| crystal | symmetry | case | method | N_p↑ − N_p↓ in the atom's PAW sphere [electrons] |
|---|---|---|---|---|
| monoclinic HfO2 | P21/c | Zr on Hf's site next to interstitial N, charge +2, spin 1/2, about C1 symmetry, nucleus: N with 2 O at 1.35 to 1.36 Å, 1 Zr at 2.40 Å and 3 Hf at 2.59 to 2.93 Å, part of the defect and with the most spin | HSE06 | 0.503 |